DFT results

SnPt4S7Se3 [P3m1], at 1.5 GPa by r2SCAN+D3(BJ) => near-Fermi-level density of states (DOS, window half-width ≈ 0.4 eV) 0.093 states/eV per atom
tetragonal Ga3NAs2 [I-4m2] by PET-OMat-S+D3(BJ) (machine-learned potential) => mean atomic volume 19 Å³ per atom
Ta2CrRu [P4/mmm] by HISS => elastic tensor component C13 140.1 GPa, elastic tensor component C33 546.1 GPa, elastic tensor component C44 110.7 GPa, Poisson's ratio (Hill) 0.281, longitudinal sound speed in the polycrystalline material 5.709 km s⁻¹, transverse wave speed cT in a polycrystalline solid 3.152 km s⁻¹
tetragonal cesium sodium manganese fluoride CsNa2Mn2F7 [I4/mmm] by PBE+U => ΔEf -2.9 eV atom⁻¹